First-principles data

## amorphous organosilica (SiCOH) with a quarter of its siloxane linkages replaced by Si-CH2-Si (represented by Si32C16O48H32), one CO2 molecule, at one cell's bottleneck, in a ring of 8 Si, 2 C and 6 O atoms, centred 2.06 Å from the nearest atom of the undisturbed glass, closest contact C to H 2.25 Å
PBE0-D3(BJ) on r²SCAN+rVV10 geometries results
remark: not checked against measurements; the glass is a bond-switching model
E_a for permeation (highest transition state on the easiest route through the glass vs. the free gas): 0.64 eV
diffusion activation energy E_D (maximum along the most favourable pathway through the glass, measured from the most stable site): 1.09 eV

## H-free amorphous silicon oxycarbide with 9 at.% C (Si42C10O64 model), one CH4 molecule, at one cell's limiting aperture, a ring window of 8 Si, 2 C and 6 O atoms, centered 1.42 Å from the closest atom of the undeformed glass, nearest contact H–O 2.03 Å
rev-vdW-DF2 on r²SCAN+rVV10 geometries results
remark: not checked against measurements; the glass is a bond-switching model
E_a for permeation (highest transition state on the easiest route through the glass vs. the free gas): 4.50 eV
diffusion activation energy E_D (maximum along the most favourable pathway through the glass, measured from the most stable site): 4.87 eV

## hydrogenated amorphous silicon carbonitride (SiCN:H) with 39% H (modelled as Si36N22C28H54), one triplet O2 molecule, at one cell's bottleneck, centred 2.04 Å from the nearest atom of the undisturbed glass, closest contact O to H 2.20 Å
PBE0-D3(BJ) on r²SCAN+rVV10 geometries results
remark: not checked against measurements; the glass is a bond-switching model; the search can miss sites where the gas takes an electron or reacts
E_a for permeation (highest transition state on the easiest route through the glass vs. the free gas): 0.32 eV
diffusion activation energy E_D (maximum along the most favourable pathway through the glass, measured from the most stable site): 0.44 eV

## hydrogenated amorphous silicon-carbon alloy (a-SiC:H) with 42 at.% H (model composition Si40C44H60), one Ne atom, at the bottleneck of one cell, in a ring of 11 Si and 11 C atoms, centered 1.62 Å from the nearest atom of the unperturbed glass, shortest contact Ne–H 2.01 Å
r²SCAN+rVV10 results
remark: not checked against measurements; the glass is a bond-switching model
E_a for permeation (highest transition state on the easiest route through the glass vs. the free gas): 0.86 eV
diffusion activation energy E_D (maximum along the most favourable pathway through the glass, measured from the most stable site): 0.99 eV
zero-point vibrational energy correction to the permeation barrier height: 0.03 eV

## amorphous SiOCN (hydrogen content 11 at.%, cell composition Si40O40N18C10H14), one NO molecule, at one cell's bottleneck, in a ring of 10 Si, 2 C, 2 N and 6 O atoms, centred 2.16 Å from the nearest atom of the undisturbed glass, closest contact N to O 2.30 Å
rev-vdW-DF2 on r²SCAN+rVV10 geometries results
remark: not checked against measurements; the glass is a bond-switching model; the search can miss sites where the gas takes an electron or reacts
E_a for permeation (highest transition state on the easiest route through the glass vs. the free gas): 0.53 eV
diffusion activation energy E_D (maximum along the most favourable pathway through the glass, measured from the most stable site): 0.90 eV

## OSG (SiCOH) with two methyl groups per three Si atoms (modeled as Si27C18O45H54), one NO molecule, at the migration bottleneck of one glass model, centred 1.71 Å from the nearest atom before gas insertion, tightest contact 2.52 Å from guest O to host H
PBE0-D3(BJ) on r²SCAN+rVV10 geometries results
remark: not checked against measurements; the glass is a bond-switching model; the search can miss sites where the gas takes an electron or reacts; what the saddle joins is unconfirmed; the top is approximate, as no saddle converged
E_a for permeation (highest transition state on the easiest route through the glass vs. the free gas): 0.12 eV
diffusion activation energy E_D (maximum along the most favourable pathway through the glass, measured from the most stable site): 0.35 eV

## Si2N2O with an amorphous structure, one H2O molecule
PBE0-D3(BJ) on r²SCAN+rVV10 geometries results
remark: not checked against measurements; a learned potential made the glass; for the intact gas, which may also react with the glass; in some cells the gas reacts beyond the saddle
median permeation activation energy E_P (5 cells, maximum along the most favorable pathway through the glass, measured from the free gas): 2.67 eV
median migration energy E_m of 5 model cells (deepest site to the peak of the lowest-barrier path across the glass): 3.23 eV

## amorphous SiO2 of low density, one N2 molecule
rev-vdW-DF2 on r²SCAN+rVV10 geometries results
remark: not checked against measurements; the glass is a bond-switching model; in some cells one of the path's saddles is unconfirmed, so the barrier may be too low, or the top is approximate, as no saddle converged, or what the saddle joins is unconfirmed, or the barrier is only a lower bound for its path
median permeation activation energy E_P (5 cells, maximum along the most favorable pathway through the glass, measured from the free gas): -0.01 eV
median migration energy E_m of 5 model cells (deepest site to the peak of the lowest-barrier path across the glass): 0.25 eV

## borosilicate glass with four B to 15 Si (modelled as Si30B8O72), one H2 molecule, at one cell's bottleneck, in a ring of 8 Si and 8 O atoms, centred 2.09 Å from the nearest atom of the undisturbed glass, closest contact H to O 2.41 Å
PBE0-D3(BJ) on r²SCAN+rVV10 geometries results
remark: not checked against measurements; the glass is a bond-switching model
E_a for permeation (highest transition state on the easiest route through the glass vs. the free gas): 0.24 eV
diffusion activation energy E_D (maximum along the most favourable pathway through the glass, measured from the most stable site): 0.38 eV

## HfSiO4 with an amorphous structure, one He atom, at one cell's limiting aperture, a ring window of 3 Hf, 4 Si and 7 O atoms, centered 1.92 Å from the closest atom of the undeformed glass, nearest contact He–O 2.16 Å
PBE0-D3(BJ) on r²SCAN+rVV10 geometries results
remark: not checked against measurements; a learned potential made the glass
E_a for permeation (highest transition state on the easiest route through the glass vs. the free gas): 0.71 eV
diffusion activation energy E_D (maximum along the most favourable pathway through the glass, measured from the most stable site): 0.77 eV

## amorphous Al3O3N, one Ar atom, at one cell's bottleneck, in a ring of 6 Al, 2 N and 4 O atoms, centred 0.66 Å from the nearest atom of the undisturbed glass, closest contact Ar to Al 2.27 Å
rev-vdW-DF2 on r²SCAN+rVV10 geometries results
remark: not checked against measurements; a learned potential made the glass; bonds of the glass change
E_a for permeation (highest transition state on the easiest route through the glass vs. the free gas): 5.69 eV
diffusion activation energy E_D (maximum along the most favourable pathway through the glass, measured from the most stable site): 3.32 eV

## hydrogenated amorphous silicon carbonitride (SiCN:H) with 21% H (modelled as Si46N32C26H28), one N2 molecule, at one cell's bottleneck, centred 1.21 Å from the nearest atom of the undisturbed glass, closest contact N to H 1.93 Å
r²SCAN on r²SCAN+rVV10 geometries results
remark: not checked against measurements; the glass is a bond-switching model; for the intact gas, which may also react with the glass; the gas only turns or shifts at the saddle; the gas is partly an ion, which semilocal DFT favours
E_a for permeation (highest transition state on the easiest route through the glass vs. the free gas): 4.74 eV
diffusion activation energy E_D (maximum along the most favourable pathway through the glass, measured from the most stable site): 4.68 eV

## Si4O5N2 with an amorphous structure, one H2 molecule, at one cell's limiting aperture, a ring window of 7 Si, 1 N and 6 O atoms, centered 1.79 Å from the closest atom of the undeformed glass, nearest contact H–O 2.20 Å
PBE0-D3(BJ) on r²SCAN+rVV10 geometries results
remark: not checked against measurements; a learned potential made the glass
E_a for permeation (highest transition state on the easiest route through the glass vs. the free gas): 0.76 eV
diffusion activation energy E_D (maximum along the most favourable pathway through the glass, measured from the most stable site): 0.90 eV

## amorphous Ta2O5, one N2 molecule
PBE0-D3(BJ) on r²SCAN+rVV10 geometries results
remark: not checked against measurements; a learned potential made the glass; in some cells a lower path may be missing, or what the saddle joins is unconfirmed, or the top is approximate, as no saddle converged
median permeation activation energy E_P (5 cells, maximum along the most favorable pathway through the glass, measured from the free gas): 2.90 eV
median migration energy E_m of 5 model cells (deepest site to the peak of the lowest-barrier path across the glass): 2.56 eV

## Si3N4 with an amorphous structure, one Ar atom, in a ring of 5 Si and 5 N atoms at the bottleneck of a single cell, with a closest contact of 2.40 Å (Ar–Si), centered 2.03 Å from the nearest atom in the unperturbed amorphous structure
r²SCAN+rVV10 results
remark: not checked against measurements; a learned potential made the glass; bonds of the glass change
E_a for permeation (highest transition state on the easiest route through the glass vs. the free gas): 6.76 eV
diffusion activation energy E_D (maximum along the most favourable pathway through the glass, measured from the most stable site): 5.83 eV
zero-point vibrational energy correction to the permeation barrier height: 0.04 eV

## amorphous Si44N62H26 (a model of SiN:H at 20 at.% H concentration), one triplet O2 molecule, at the bottleneck of one cell, in a ring of 7 Si and 7 N atoms, centered 1.92 Å from the nearest atom of the unperturbed glass, shortest contact O–H 2.18 Å
r²SCAN on r²SCAN+rVV10 geometries results
remark: not checked against measurements; the glass is a bond-switching model; the search can miss sites where the gas takes an electron or reacts; for the intact gas, which may also react with the glass; the gas is partly an ion, which semilocal DFT favours
E_a for permeation (highest transition state on the easiest route through the glass vs. the free gas): 2.48 eV
diffusion activation energy E_D (maximum along the most favourable pathway through the glass, measured from the most stable site): 2.07 eV

## HfO2 with an amorphous structure, one He atom, at the bottleneck of one simulation cell, within a ring of 3 Hf and 3 O, centered 1.62 Å from the nearest atom of the unperturbed glass, shortest contact He···O 1.94 Å
PBE0-D3(BJ) on r²SCAN+rVV10 geometries results
remark: not checked against measurements; a learned potential made the glass
E_a for permeation (highest transition state on the easiest route through the glass vs. the free gas): 2.16 eV
diffusion activation energy E_D (maximum along the most favourable pathway through the glass, measured from the most stable site): 1.58 eV

## Si28B6P4O75 glass (a borophosphosilicate with Si, B and P in the atomic proportions 14:3:2), one Kr atom
rev-vdW-DF2 on r²SCAN+rVV10 geometries results
remark: not checked against measurements; the glass is a bond-switching model; in some cells counted from a lower form of the glass
median permeation activation energy E_P (5 cells, maximum along the most favorable pathway through the glass, measured from the free gas): 1.59 eV
median migration energy E_m of 5 model cells (deepest site to the peak of the lowest-barrier path across the glass): 1.71 eV

## amorphous SiOₓ with x = 1.75 (modelled as Si40O70), one H2O molecule, at one cell's bottleneck, in a ring of 7 Si and 6 O atoms, centred 2.37 Å from the nearest atom of the undisturbed glass, closest contact H to O 1.94 Å
r²SCAN+rVV10 results
remark: not checked against measurements; the glass is a bond-switching model
E_a for permeation (highest transition state on the easiest route through the glass vs. the free gas): -0.05 eV
diffusion activation energy E_D (maximum along the most favourable pathway through the glass, measured from the most stable site): 0.59 eV
zero-point vibrational energy correction to the permeation barrier height: 0.08 eV

## amorphous SiBCN (hydrogen content 8 at.%, cell composition Si28B24N54C8H10), one CO molecule, in the ring of 8 Si, 3 B and 11 N atoms forming one cell's bottleneck, centered 2 Å from the closest atom of the undeformed glass, with a closest contact of 2.20 Å between O and H
rev-vdW-DF2 on r²SCAN+rVV10 geometries results
remark: not checked against measurements; the glass is a bond-switching model; for the intact gas, which may also react with the glass
E_a for permeation (highest transition state on the easiest route through the glass vs. the free gas): 1.14 eV

## OSG (SiCOH) with one methyl group per Si atom (modeled as Si22C22O33H66), one H2 molecule, at the bottleneck of one simulation cell, centered 1.28 Å from the nearest atom of the unperturbed glass, shortest guest–host contact H···H 2.20 Å
PBE0-D3(BJ) on r²SCAN+rVV10 geometries results
remark: not checked against measurements; the glass is a bond-switching model
E_a for permeation (highest transition state on the easiest route through the glass vs. the free gas): 0.17 eV
diffusion activation energy E_D (maximum along the most favourable pathway through the glass, measured from the most stable site): 0.29 eV

## amorphous carbon-doped silicon oxide (SiCOH) with a methyl/Si molar ratio of one third (represented by Si30C10O55H30), one triplet O2 molecule, at the migration bottleneck of one glass model, centred 1.83 Å from the nearest atom before gas insertion, tightest contact 2.46 Å from guest O to host H
r²SCAN+rVV10 results
remark: not checked against measurements; the glass is a bond-switching model; the search can miss sites where the gas takes an electron or reacts
E_a for permeation (highest transition state on the easiest route through the glass vs. the free gas): -0.04 eV
diffusion activation energy E_D (maximum along the most favourable pathway through the glass, measured from the most stable site): 0.21 eV
zero-point vibrational energy correction to the permeation barrier height: 0.02 eV

## amorphous ZrO2, one N2 molecule
r²SCAN+rVV10 results
remark: not checked against measurements; a learned potential made the glass; for the intact gas, which may also react with the glass; in some cells one of the path's saddles is unconfirmed, so the barrier may be too low, or a lower path may be missing
median permeation activation energy E_P (5 cells, maximum along the most favorable pathway through the glass, measured from the free gas): 4.82 eV
ZPE-corrected E_a for permeation (energy maximum on the lowest-barrier route through the amorphous solid, relative to the free gaseous permeant, median of 5 cells): 4.88 eV
median migration energy E_m of 5 model cells (deepest site to the peak of the lowest-barrier path across the glass): 3.61 eV
diffusion barrier including zero-point energy, from the lowest-energy site to the top of the easiest path through the glass (median over 5 cells): 3.60 eV

## phosphosilicate glass (PSG) with P:Si = 1:8 (Si32P4O74 model), one H2 molecule, at one cell's limiting aperture, a ring window of 7 Si, 1 P and 8 O atoms, centered 2.16 Å from the closest atom of the undeformed glass, nearest contact H–O 2.18 Å
rev-vdW-DF2 on r²SCAN+rVV10 geometries results
remark: not checked against measurements; the glass is a bond-switching model
E_a for permeation (highest transition state on the easiest route through the glass vs. the free gas): 0.40 eV
diffusion activation energy E_D (maximum along the most favourable pathway through the glass, measured from the most stable site): 0.54 eV